formula & space group & case & theory & remark & result & experimental value \\
\hline
FeGeOSe & Pca21 & sheet, 2 layers & r2SCAN+rVV10 & not the ground state; doubtful: the cells may differ in a second way, such as a distortion that only some of them made, so their differences needn't come from the stated change & average nearest-neighbor distance 2.099 Å; geometric thickness (center to center of the outermost atoms) 14.15 Å; average interlayer distance d 8.744 Å & - \\
monoclinic In₂Ge₂O₇ & - & Rh on the Ge site, 1 out of 8 & r2SCAN-L & doubtful & theoretical width of the largest electronic gap close to EF 0.889 eV & undoped In2Ge2O7 (C2/m): band gap 4.43 eV \\
BaScZn₂ & P4/mmm, #123 & - & PBEsol & - & V/N 23.6 Å³ per atom & - \\
ZrS & I41md & Mo substituting for Zr, 1 in 18 & HSE06 & - & substitution energy 3.76 eV & - \\
Nb₂WSi₃C₆ & P3m1, #156 & Ge on the C site (site 1 of 6), 1 out of 24 & r2SCAN & - & electronic DOS in a window of about ±0.4 eV centered on the Fermi energy 0.262 states/eV per atom & - \\
Hf₅Co₂Sb & Fmmm, #69 & Sc on the Hf site (3-fold site), 1 out of 20 & HSE12s & - & electronic DOS in a window of about ±0.4 eV centered on the Fermi energy 0.732 states/eV per atom & - \\
CsVMo₂O₈ & - & (10-10) thin film, approximately 15 Å thick & PBEsol & - & highest spin magnetic moment among all atomic sites 1.242 Bohr magnetons & - \\
Ti3N & R-3c & neutral Ti interstitial, 32-atom cell & r2SCAN & - & electronic DOS in a window of about ±0.4 eV centered on the Fermi energy 0.731 states/eV per atom & - \\
Ga₄AlP₃As₂ & R3m, #160 & (11-20) surface, 5.9 Å thick film & r2SCAN+SOC & - & valence band maximum below the vacuum level 5.56 eV & - \\
Ba₂Ir₂BSn₂ & C2/m, #12 & Ru on the Ir site, 1 out of 8 & PBEsol & - & electronic DOS in a window of about ±0.4 eV centered on the Fermi energy 0.432 states/eV per atom & - \\
Cd₂HgSSe₂ & I-4m2, #119 & - & TASK & - & hole effective mass (harmonic mean over directions) 0.279 m0 & - \\
Co3Ni & R-3m & (11-20) surface, 4.9 Å film & SevenNet-l3i5 (machine-learned potential) & - & surface formation energy 2.66 J/m^2 & - \\
Co₂Pt₃Cu & P4/mmm, #123 & (101) surface, 10.4 Å thick film & PBEsol & - & average nearest-neighbor distance 2.527 Å; slab thickness between the outermost nuclei 9.322 Å; closest atom–atom distance 2.345 Å & - \\
A15 Fe & - & neutral vacancy (14-fold site), 32-atom host supercell, chemical potentials taken from the elemental phases & r2SCAN+rVV10 & - & E_form 1.99 eV & - \\
Pt₉Cu₂Ga & P4/mmm, #123 & neutral Cu vacancy, cell size N_atoms = 48 & r2SCAN & - & mean outward relaxation of the nearest neighbours around the defect -0.030 Å; largest atomic shift in the host crystal 0.035 Å & - \\
MgNi₆Ga₈ & R-3, #148 & neutral Ni on the Ga site (11-fold site), 30-atom host supercell, chemical potentials taken from the elemental phases & r2SCAN & - & E_form 1.28 eV & - \\
Nb₅BGe₃ & P6₃/mcm, #193 & neutral Nb vacancy (17-fold site), 36-atom host supercell, chemical potentials taken from the elemental phases & r2SCAN+SOC & - & E_form 2.79 eV & - \\
Ta₂Ti₃WMo₁₀ & Pmmm, #47 & - & HSE06 & doubtful: it includes the strain energy of another functional's geometry & mixing energy relative to TaW₂Mo₅ and TaTi₂Mo₅ in the P42/mmc structure -29.11 meV atom⁻¹ & - \\
CaO2 & C2/c & (010) surface, 7.1 Å film & PBEsol & - & E_vac − E_CBM 1.50 eV & - \\
NbRu3Al2 & P4/mmm & Zn substituting for Al, 1 in 8 & r2SCAN+D3(BJ) & doubtful & substitution energy 1.57 eV & - \\
Sr₂NiCu₃Si₂ & P3m1, #156 & (11-20) surface, 6.1 Å thick film & r2SCAN & - & average nearest-neighbor distance 2.501 Å; slab thickness between the outermost nuclei 4.961 Å; closest atom–atom distance 2.239 Å & - \\
Zr₂Ni₇ & C2/m, #12 & (001) surface, 17.9 Å thick film & LDA & - & theoretical band gap 0.00 eV & - \\
ScGa₃Al₃N₇ & Cm, #8 & C on the N site (site 3 of 7), 1 out of 21 & HSE06 & - & substitution energy 4.48 eV & - \\
CsIF6 & R-3 & - & B3PW91 & - & theoretical width of the largest electronic gap close to EF 5.701 eV; theoretical HOMO-LUMO energy gap ΔEHL 5.701 eV & - \\
PdAg & P-6m2, #187 & - & PBEsol & - & electronic DOS in a window of about ±0.4 eV centered on the Fermi energy 0.506 states/eV per atom & - \\
Fe₃Co₅ & P4mm, #99 & Mn on the Fe site (site 1 of 3), 1 out of 12 & r2SCAN+rVV10 & doubtful: it includes the strain energy of another functional's geometry & substitution energy -0.14 eV & - \\
Hf₂Pd₉Sn & P4/mmm, #123 & Au on the Pd site (site 1 of 4), 1 out of 18 & r2SCAN & - & substitution energy 0.80 eV & - \\
Ga₆AlAs₄Sb₃ & Cm, #8 & neutral Al on the Sb site (site 2 of 3), cell size N_atoms = 42 & PBEsol & - & mean outward relaxation of the nearest neighbours around the defect -0.127 Å; largest atomic shift in the host crystal 0.161 Å & - \\
famatinite-type In₀.₇₅Ga₀.₂₅As & I-42m, #121 & neutral Ga vacancy, 32-atom host supercell, chemical potentials taken from the elemental phases & r2SCAN+D4 & doubtful: it includes the strain energy of another functional's geometry & E_form 3.79 eV & - \\
W₂Mo₂GeSi₇ & P4mm, #99 & - & optPBE-vdW & - & electronic DOS in a window of about ±0.4 eV centered on the Fermi energy 0.143 states/eV per atom & - \\
Y₃RhPd₂Sn₃ & P-62m, #189 & (10-10) surface, 19.5 Å thick film & r2SCAN & - & vacuum work function 3.21 eV & - \\
Pt₂Au & I4/mmm, #139 & (110) surface, 9.9 Å thick film & HSEsol & - & vacuum work function 5.72 eV & - \\